Computed values

Formula  Space group  Case  Functional  Remark  Result
Ti4GaSn  P-6m2  -  HSE06 hybrid DFT  -  energy of formation -0.4 eV per atom
ordered In0.5Al0.5P  P3m1  external pressure of 2 GPa  DFT (PBEsol)  without LO-TO splitting  top optical phonon 424 cm⁻¹
Co4Pt5  I4/mmm  -  MACE-MPA-0 (machine-learned potential)  -  lowest optical phonon at the zone centre (negative if imaginary) 81.66 cm⁻¹
Fe6ZnGe  P4/mmm  -0.8% biaxial strain in the (001) plane  r2SCAN meta-GGA  -  lattice constant a 3.612 Å; lattice constant c 7.336 Å; density 8.210 g/cm³; mean distance to the nearest neighbour 2.554 Å; shortest distance from Ge to its first shell of neighbours 2.554 Å; longest distance from Ge to its first shell of neighbours 2.576 Å
ordered Hf0.5Ti0.5Li  P4mm  -  HSE12s  -  computed band gap 0.0 eV
Ti4Ga2CN  P-3m1  -  WC  -  computed band gap 0.0 eV
PtRh  R-3m  -  r2SCAN meta-GGA  -  density of states within about 0.4 eV of the Fermi level 1.509 states/eV per atom; highest zone-centre vibration of the computed cell 225.6 cm⁻¹
CuZn3Te4  P-43m  ε_biax = +2% in the (110) plane, all other strains zero  PBEsol+D3(BJ)  -  density of states within about 0.2 eV of the Fermi level 0.533 states/eV per atom